Computed values

NiIr2Si2 (space group P-3m1) by MACE-MPA-0 (machine-learned potential) → mean atomic volume 14 A^3/atom
TaMoVCrC2 (space group Pm), (2+2) SL by OFR2 → density of electronic states g(E) within roughly 0.4 eV on either side of the Fermi level 0.651 states/eV per atom
NbPt2 (space group Immm) by HSE06 → calculated energy gap 0.0 eV
CuAgIn2Te4 (space group Pm), 1 + 1 superlattice by r²SCAN+rVV10 → formation energy -0.3 eV per atom
RbTlF2 (space group Pmmn), (2+2) SL by HSE06+BSE → binding energy of the lowest Q = 0 exciton 1.063 eV, lowest optically allowed excitonic transition energy 3.488 eV, BSE refractive index at 589 nm 1.949
CaCoAuSiGe (space group Imm2), (1+1) SL by N12 → magnetic moment 0.2 μB per atom
Pd2AlSn (space group Pmc21), 1 + 1 superlattice by HSEsol+SOC → calculated energy gap 0.0 eV
YGaCO (space group P63mc) by MACE-MPA-0 (machine-learned potential) → mean atomic volume 14 A^3/atom
CsRbMgCdSb2 (space group Pmm2), (1+1) SL by HSE06 → electron band mass 0.18 m₀
Co2AgAl (space group P4/mmm) by r²SCAN (remark: doubtful: it relaxed to a cell whose proportions differ from the given one's by over 8%) → density of electronic states g(E) within roughly 0.4 eV on either side of the Fermi level 0.579 states/eV per atom, near-E_F spin polarization -46.39 %, largest single-site spin moment (m_max) 1.750 μB, orbital part of the moment on the most strongly magnetic element 0.079 μB
PbAt2, sheet by HISS+SOC → electron affinity 4.4 eV
Pt2AuZn (space group P4/mmm) by v2-sregTM → density of electronic states g(E) within roughly 0.4 eV on either side of the Fermi level 0.665 states/eV per atom